{"formula": "gas-phase negative ion formation via e⁻ + RuClBr₂ → RuBr₂⁻ + Cl", "xc": "ωB97M-V//ωB97X-D3(BJ)", "remark": "not checked against measurements", "thermochemical threshold energy at 0 K [eV]": -0.51}
{"formula": "amorphous InGaZnO4 of low density (5.53 g/cm³)", "case": "In atom (bonded to 6 O; 2.79 Å from the defect) at an O vacancy holding one H (charge -1; as H on metal; the missing O was bonded to 2 In, 1 Ga and 1 Zn; nearest metals Zn at 1.9 Å, Ga at 2.0 Å, In at 2.6 Å, In at 2.8 Å and Ga at 3.2 Å)", "xc": "r2SCAN", "remark": "such values missed their lab check, which had only other elements; a learned potential made the glass; metals trap two of the electrons, and in HSE06 such forms are almost never as stable as charge +1", "quadrupole coupling C_Q of ¹¹⁵In [MHz]": 216, "field-gradient asymmetry η": 0.56}
{"formula": "pseudomorphic Hf/ZrN(100) with a clean substrate surface", "case": "2 monolayers", "xc": "r2SCAN+rVV10", "work function [eV]": 4.19, "shortest distance from the first layer to substrate N [Å]": 2.23, "magnitude of the top layer's Hirshfeld spin moment per atom [μB]": 0.49, "top layer's d-band centre relative to the Fermi level [eV]": 1.76}
{"formula": "clean Si(001)-2×1", "case": "reaction H2O(g) → OH* + H* (dissociative adsorption; OH goes to the Si atom and H to the Ge atom) at the two atoms of one dimer (bare Si and bare Ge), 2.36 nm² cell", "xc": "transition-state theory on rev-vdW-DF2//r2SCAN+rVV10", "remark": "r2SCAN+rVV10 missed its lab check on barriers", "log10 of the rate constant of crossing the barrier in s⁻¹ (from the adsorbed state, 800 °C)": 10.6, "log10 of the rate constant of crossing the barrier in s⁻¹ (from the adsorbed state, 1000 °C)": 11.0}
{"formula": "W(110) (clean surface)", "case": "reaction Hf(NMe2)4 → C8H23HfN4* + H* (by C-H scission; Hf(NMe2)4 = tetrakis(dimethylamido)hafnium) at a full inhibitor layer of thiophene (bound by thiophene → C4H4S*; 2.7 per nm²), 1.48 nm² cell, gas at 10 Pa", "xc": "transition-state theory on r2SCAN+rVV10", "remark": "not checked against measurements; assumes that the H is carried off; with estimated vibrations", "log10 of the net rate per site in s⁻¹, ignoring competing reactions (150 °C)": -5.7, "log10 of the net rate per site in s⁻¹, ignoring competing reactions (250 °C)": -5.9, "log10 of the net rate per site in s⁻¹, ignoring competing reactions (350 °C)": -6.0}
{"formula": "Al-substituted rutile TiO₂ (8-f.u. supercell, 2 Al_Ti, 1 oxygen vacancy)", "case": "lowest arrangement found, (110) film at -1% biaxial strain, space group Cm, the ideal rutile cell's axes a ≤ b", "xc": "LDA", "remark": "the same calculation in r2SCAN+rVV10 missed its lab check; r2SCAN+rVV10 missed a lab check of how strain shifts anatase's soft mode; undoped rutile TiO2 comes out much too soft", "soft-mode frequency along a [cm-1]": 272, "soft-mode frequency along b [cm-1]": 272, "soft-mode frequency along c [cm-1]": 178, "soft-mode share of the ionic permittivity along a": 0.15, "soft-mode share of the ionic permittivity along b": 0.15, "soft-mode share of the ionic permittivity along c": 0.26}
{"formula": "amorphous 1:1:2 indium-gallium-zinc oxide", "case": "Zn atom (neighbours O at 2.03, 2.08, 2.18 and 2.20 Å; H at 1.68 Å; nearest metal Zn at 2.94 Å; 1.68 Å from the defect) at interstitial H (charge -1; as H on metal; nearest metals Zn at 1.7 Å, In at 2.1 Å, Zn at 2.3 Å, Ga at 2.6 Å and In at 3.2 Å)", "xc": "r2SCAN", "remark": "such values missed their lab check; a learned potential made the glass; usually not the lowest form at this charge", "quadrupole coupling C_Q of ⁶⁷Zn [MHz]": 5.6, "field-gradient asymmetry η": 0.53}
{"formula": "amorphous In-Ga oxide (In:Ga = 1:1)", "case": "O atom (neighbours Ga at 1.95 Å (which has 5 O), Ga at 1.96 Å (5 O), In at 2.11 Å (5 O); H at 2.26 Å; 2.26 Å from the defect) at interstitial H (charge 0; as H on metal; nearest metals In at 1.9 Å, Ga at 2.3 Å, In at 2.5 Å, Ga at 2.9 Å and In at 3.1 Å)", "xc": "r2SCAN", "remark": "a learned potential made the glass; the structure isn't a minimum in HSE06; this form is never the stable one in HSE06", "isotropic ¹⁷O hyperfine coupling [MHz]": -53.0, "principal ¹⁷O hyperfine value (smallest in size) [MHz]": -18.0, "principal ¹⁷O hyperfine value (middle in size) [MHz]": -19.0, "principal ¹⁷O hyperfine value (largest in size) [MHz]": -121}
{"formula": "the gas-phase ion-pair formation e⁻ + TiCp2Cl2 → TiCp2Cl⁺ + Cl⁻ + e⁻", "xc": "ωB97M-V//ωB97X-D3(BJ)", "remark": "not checked against measurements", "thermochemical threshold energy at 0 K [eV]": 6.27}
{"formula": "Al-doped, O-deficient tetragonal ZrO₂ (P42/nmc) with Al on 6.25% of cation sites and compensating vacancies on 1.56% of O sites", "case": "clamped to the polar phase's (001) plane at 0% biaxial strain, in its own lowest orientation, one quasi-random Zr30Al2O63 cell", "xc": "r2SCAN", "remark": "the same calculation in r2SCAN+rVV10 missed its lab check", "energy relative to the polar Pca21 film [meV per formula unit]": 1.1}
{"formula": "clean TiN(100)", "case": "N atom (in C9H24HfN3; bonded to 2 C and Hf) of the adsorbed product of the step Hf(NEtMe)4 → Hf(NEtMe)3* + NEtMe*, coverage 0.86 per nm²", "xc": "r2SCAN ΔSCF on r2SCAN+rVV10 geometries", "remark": "its lab check passed, but had no case like this; the product may have lower forms; the hole is probably overscreened in this small cell", "core-level N 1s binding energy (from the Fermi level, calibrated to one measured line) [eV]": 399.11, "core-level N 1s binding-energy shift (relative to the substrate's own line) [eV]": 1.89, "final-state (screening) part of the N 1s shift (relative to the substrate's own line) [eV]": 1.24}
{"formula": "zinc-blende silicon carbide", "case": "migration of the oxygen interstitial, path: the lowest for long-range travel, charge 0", "xc": "HSE06", "remark": "depends on the cell's size; not checked against measurements", "migration barrier [eV]": 3.13, "migration volume (positive if pressure raises the barrier) [Å³]": 0.4, "slope of the migration barrier with tensile biaxial strain in the (001) plane (minimum over orientations) [meV/%]": -33, "slope of the migration barrier with tensile biaxial strain in the (001) plane (maximum over orientations) [meV/%]": 43, "slope of the migration barrier with tensile strain under uniaxial stress along [110] (minimum over orientations) [meV/%]": -64, "slope of the migration barrier with tensile strain under uniaxial stress along [110] (maximum over orientations) [meV/%]": 109}
{"formula": "wurtzite GaN alloyed with Sr and Ge at 12.5% and 12.5% of the cation sites, respectively", "case": "stress-free, one quasi-random Ga36Sr6Ge6N48 cell, single domain", "xc": "LDA", "remark": "not checked against measurements", "piezoelectric constant e33 [C/m²]": 0.80, "piezoelectric constant e31 [C/m²]": -0.35, "piezoelectric constant e15 [C/m²]": -0.34, "piezoelectric constant e31,f of a clamped film [C/m²]": -0.61}
{"formula": "amorphous SiO₂ with one OH group per six Si atoms (Si₃₆O₇₅H₆ model)", "case": "reaction Si-OH + H2 → Si-H + H2O of one molecule with one Si-OH bond, at one 1.62 Å bond picked as typical, with the attacked Si bonded to 4 O, and the leaving O to 1 H and 1 Si at an angle of 116° to the bond, at the transition state", "xc": "r2SCAN+rVV10", "remark": "the glass is a bond-switching model", "imaginary wavenumber with the rest of the glass held still [cm-1]": 1152, "distance from the attacked Si to the leaving O [Å]": 1.84, "distance from the attacked Si to the molecule's attacking H [Å]": 1.66, "distance from the molecule's attacking H to the transferred H [Å]": 1.08, "distance from the leaving O to the transferred H [Å]": 1.17}
{"formula": "Si–H oxidation in Si(SiH₃)₃–H (Si cluster model) by H₂O₂(aq)", "case": "3 further explicit waters, etchant at 1 mol/L, multistep oxidation", "xc": "ωB97M-V/SMD//B3LYP-D4", "remark": "this method missed its lab check", "Gibbs energy of the reactant complex relative to the separated reactants (25 °C) [kJ/mol]": 28.2, "Gibbs energy of the first transition state relative to the separated reactants (Si-O forms and 2 H transfers, 25 °C) [kJ/mol]": 115.3, "Gibbs energy of the intermediate relative to the separated reactants (adduct, 25 °C) [kJ/mol]": 113.8, "Gibbs energy of the second transition state relative to the separated reactants (H-O forms, Si-H breaks and O-O breaks, 25 °C) [kJ/mol]": 152.0, "Gibbs energy of the product complex relative to the separated reactants (25 °C) [kJ/mol]": -376.8}
{"formula": "beryllium-doped cubic rocksalt Al₀.₆₇Sc₀.₃₃N (6.25% of cation sites) with a compensating nitrogen deficiency of 2.08% of the N sites", "case": "stress-free, one quasi-random Al29Sc16Be3N47 cell", "xc": "LDA", "remark": "not checked against measurements", "lattice constant a [Å]": 4.176}
{"formula": "a-InGaO (In:Ga = 2:1)", "case": "In atom (bonded to 6 O; to 7 O without the defect; 2.67 Å from the defect) at interstitial H (charge +1; as a hydroxyl; nearest metals Ga at 2.3 Å, Ga at 2.5 Å, In at 2.7 Å, In at 3.1 Å and In at 3.3 Å)", "xc": "r2SCAN", "remark": "not checked against measurements; a learned potential made the glass; includes a lasting rearrangement of the glass; without the cell's charged background, about 0.2 eV higher per unit of positive charge; with the core hole its sign may differ", "initial-state In 1s binding-energy shift (relative to its element's mean in the defect-free film) [eV]": -0.09, "initial-state In 1s binding-energy shift (relative to the same atom without the defect) [eV]": -0.10}
{"formula": "methylated amorphous SiO2 (a model of SiOCH), with 2.8 Si-CH3 and 1.4 OH per nm²", "case": "reaction O-H* + Ru(tmm)(CO)3 → O-Ru(CO)3(tmm·H)* (Ru(tmm)(CO)3 = tricarbonyl(trimethylenemethane)ruthenium) at a full inhibitor layer of bis(dimethylamino)dimethylsilane (bound by SiMe2(NMe2)2 + H* → SiC4H12N* + C2H7N; 0.7 per nm²), 1.45 nm² cell", "xc": "ωB97M-V//r2SCAN+rVV10", "remark": "not checked against measurements; one patch of a glass that a learned potential made; the slab may have a lower form", "transition-state energy (relative to the separated reactants) [eV]": 1.39, "activation barrier (from the adsorbed state) [eV]": 2.01, "shift of the transition-state energy by the inhibitor (inhibited less uninhibited surface, each at its best site) [eV]": 0.76, "reaction energy (from the separated reactants to the adsorbed products) [eV]": 0.24}
{"formula": "antipolar o-Hf₀.₅Zr₀.₅O₂ (010) film (Pbca, freestanding, 6 cation layers thick)", "case": "indexed on a 10.0 × 5.2 × 5.1 Å cell, Hf and Zr in alternate planes, in-plane lattice relaxed, with areas as cut, bare", "xc": "LDA on r2SCAN+rVV10 geometries", "remark": "not checked against measurements", "surface energy (mean of both faces) [J/m2]": 1.95, "energy relative to the bulk monoclinic (P21/c) phase [meV per cation]": 540.9, "energy of the crystal that it was cut from relative to the bulk monoclinic (P21/c) phase [meV per cation]": 26.8, "magnitude of the difference between its faces' vacuum levels [eV]": 0.76}
{"formula": "the gas-phase insertion Nb(CH3)3Cl2 + SiH2 → Nb(SiH2CH3)(CH3)2Cl2", "xc": "collision theory for hard spheres 5 Å across", "remark": "not checked against measurements; no saddle was found, and the real rate may be far lower; may be far slower at low pressure; a second search found a slower path, over a saddle", "log10 of an upper bound on the rate constant in cm³ molecule⁻¹ s⁻¹ (100 °C, high-pressure limit)": -9.4, "log10 of an upper bound on the rate constant in cm³ molecule⁻¹ s⁻¹ (200 °C, high-pressure limit)": -9.3, "log10 of an upper bound on the rate constant in cm³ molecule⁻¹ s⁻¹ (300 °C, high-pressure limit)": -9.3, "log10 of an upper bound on the rate constant in cm³ molecule⁻¹ s⁻¹ (400 °C, high-pressure limit)": -9.2}
{"formula": "hydroxylated α-Al2O3(0001), with 15.3 bridging OH per nm²", "case": "band of the Mo-O stretch of O bonded to Al and Mo (one mode per cell) at the reacting site after the step O-H* + MoF6 → O-MoF5* + HF, 1.4 nm² cell", "xc": "PBEsol", "remark": "not checked against measurements; the product may have lower forms; rough, from few k-points", "infrared intensity (per cell, summed over both in-plane directions) [km/mol]": 2.8}
{"formula": "gas-phase reaction GaCl2(NHiPr) → GaCl2(NH2) + propene", "xc": "PBE0-D3(BJ)", "magnitude of the transition state's imaginary frequency [cm-1]": 1671, "C-H distance in the transition state (breaking bond) [Å]": 1.656, "N-C distance in the transition state (breaking bond) [Å]": 1.541, "N-H distance in the transition state (forming bond) [Å]": 1.160}
{"formula": "bare Ir(111) slab", "case": "F atom (bonded to Ir of the surface) of adsorbed atomic F, coverage 0.98 per nm²", "xc": "r2SCAN ΔSCF on r2SCAN+rVV10 geometries", "remark": "its lab check passed, but had no case like this", "core-level F 1s binding energy (from the Fermi level, calibrated to one measured line) [eV]": 681.76}
{"formula": "zinc-blende boron nitride", "case": "Niᵢ defect, neutral", "xc": "PBEsol (partly with r2SCAN force constants) + T-matrix and Boltzmann transport", "remark": "the same calculation in r2SCAN missed its lab check; rough, as a distortion around the defect is nearly unstable", "threshold defect concentration (lowering the lattice thermal conductivity at 300 K by 10%) [cm⁻³]": 1.8e+18, "threshold defect concentration (lowering the lattice thermal conductivity at 300 K by 50%) [cm⁻³]": 2.4e+19}